DFT results

compound, case, method, remark, initial-state In 1s binding-energy shift (relative to its element's mean in the defect-free film) [eV], initial-state In 1s binding-energy shift (relative to the same atom without the defect) [eV]
amorphous In-Ga-O with In:Ga = 1:1, "In atom (bonded to 5 O; to 6 O without the defect; 3.92 Å from the defect) at an O vacancy (charge +2; the missing O was bonded to 1 In and 2 Ga; nearest metals In at 2.1 Å, Ga at 2.2 Å, Ga at 2.3 Å, Ga at 2.7 Å and Ga at 3.2 Å)", DFT (r2SCAN), "not checked against measurements; a learned potential made the glass; includes a lasting rearrangement of the glass; without the cell's charged background, about 0.2 eV higher per unit of positive charge; with the core hole its sign may differ", 0.55, 0.19
a-InGaZnO4, "In atom (bonded to 5 O; 3.88 Å from the defect) at an O vacancy (charge 0; the missing O was bonded to 1 Ga and 3 Zn; nearest metals Zn at 1.7 Å, Zn at 1.8 Å, Ga at 1.8 Å, Zn at 2.6 Å and In at 3.4 Å)", DFT (r2SCAN), not checked against measurements; a learned potential made the glass; with the core hole its sign may differ, 0.35, 0.04
amorphous In-Ga-Zn oxide (In:Ga:Zn = 2:1:1), "In atom (bonded to 5 O; 3.88 Å from the defect) (the lower in shift of 2 such) at an O vacancy holding one H (charge +1; as H on metal; the missing O was bonded to 1 In, 1 Ga and 2 Zn; nearest metals In at 1.9 Å, Zn at 2.0 Å, Zn at 2.1 Å, Ga at 2.2 Å and Ga at 3.6 Å)", DFT (r2SCAN), "not checked against measurements; a learned potential made the glass; without the cell's charged background, about 0.2 eV higher per unit of positive charge; with the core hole its sign may differ", 0.07, -0.03
amorphous In-Ga-Zn oxide (In:Ga:Zn = 1:1:2), "In atom (with a share of the trapped electrons; neighbours O at 2.10, 2.10, 2.12 and 2.13 Å; nearest metal In at 2.93 Å; 2.44 Å from the defect) at an O vacancy (charge 0; the missing O was bonded to 2 In and 1 Ga; nearest metals In at 2.0 Å, In at 2.4 Å, Ga at 2.6 Å, Zn at 3.1 Å and In at 3.8 Å)", DFT (r2SCAN), not checked against measurements; a learned potential made the glass; with the core hole its sign may differ, -0.23, 0.27
amorphous In-Zn-O with In:Zn = 2:1, "In atom (bonded to 6 O; 3.26 Å from the defect) at an O vacancy (charge 0; the missing O was bonded to 3 In; nearest metals In at 1.4 Å, In at 2.1 Å, In at 2.4 Å, In at 3.3 Å and In at 3.3 Å)", DFT (r2SCAN), not checked against measurements; a learned potential made the glass; with the core hole its sign may differ, -0.14, -0.13
amorphous 5:1:3 indium-gallium-zinc oxide, "In atom (neighbours O at 2.17, 2.19, 2.23, 2.25 and 2.35 Å; H at 1.82 Å; nearest metal Zn at 3.08 Å; 1.82 Å from the defect) at an O vacancy holding two H (charge 0; as two H on metals; the missing O was bonded to 2 In and 1 Zn; nearest metals In at 2.1 Å, In at 2.1 Å, Zn at 2.2 Å, In at 3.2 Å and Zn at 3.2 Å)", DFT (r2SCAN), not checked against measurements; a learned potential made the glass; with the core hole its sign may differ, 0.25, -0.70
amorphous 4:2:3 indium-gallium-zinc oxide, "In atom (bonded to 5 O; to 6 O without the defect; 2.47 Å from the defect) at an O vacancy (charge 0; the missing O was bonded to 3 In; nearest metals In at 1.5 Å, In at 2.1 Å, In at 2.5 Å, Zn at 2.8 Å and Zn at 3.3 Å)", DFT (r2SCAN), not checked against measurements; a learned potential made the glass; with the core hole its sign may differ, 0.26, 0.17
a-In2O3, "In atom (bonded to 6 O; to 5 O without the defect; 3.47 Å from the defect) at an O vacancy (charge +2; the missing O was bonded to 4 In; nearest metals In at 1.9 Å, In at 2.3 Å, In at 2.6 Å, In at 2.8 Å and In at 3.0 Å)", DFT (r2SCAN), "not checked against measurements; a learned potential made the glass; without the cell's charged background, about 0.2 eV higher per unit of positive charge; with the core hole its sign may differ", 0.01, -0.04
amorphous In-Ga-Zn oxide (In:Ga:Zn = 3:1:1), "In atom (bonded to 6 O; to 7 O without the defect; 3.92 Å from the defect) at an O vacancy (charge +2; the missing O was bonded to 2 In and 2 Zn; nearest metals In at 2.0 Å, Zn at 2.3 Å, Zn at 2.3 Å, In at 3.0 Å and Zn at 3.4 Å)", DFT (r2SCAN), "not checked against measurements; a learned potential made the glass; includes a lasting rearrangement of the glass; without the cell's charged background, about 0.2 eV higher per unit of positive charge; with the core hole its sign may differ", 0.38, 0.02
amorphous 5:1:6 indium-gallium-zinc oxide, "In atom (bonded to 6 O; 3.95 Å from the defect) at interstitial H (charge -1; as H on metal; nearest metals Zn at 1.7 Å, Zn at 1.8 Å, Zn at 2.7 Å, Zn at 3.1 Å and Zn at 3.2 Å)", DFT (r2SCAN), "not checked against measurements; a learned potential made the glass; usually not the lowest form at this charge; without the cell's charged background, about 0.2 eV higher per unit of positive charge; with the core hole its sign may differ", 0.06, -0.08
amorphous In-Ga-O with In:Ga = 3:1, "In atom (bonded to 6 O; 3.07 Å from the defect) at an O vacancy (charge +2; the missing O was bonded to 4 In; nearest metals In at 2.4 Å, In at 2.5 Å, In at 2.6 Å, In at 3.1 Å and In at 3.2 Å)", DFT (r2SCAN), "not checked against measurements; a learned potential made the glass; includes a lasting rearrangement of the glass; without the cell's charged background, about 0.2 eV higher per unit of positive charge; with the core hole its sign may differ", 0.15, -0.12
amorphous 2:1:2 indium-gallium-zinc oxide, "In atom (bonded to 5 O; 3.38 Å from the defect) at interstitial H (charge +1; as a hydroxyl; nearest metals Zn at 2.4 Å, In at 2.5 Å, Ga at 2.5 Å, Ga at 2.5 Å and Zn at 2.6 Å)", DFT (r2SCAN), "not checked against measurements; a learned potential made the glass; without the cell's charged background, about 0.2 eV higher per unit of positive charge; with the core hole its sign may differ", 0.14, 0.05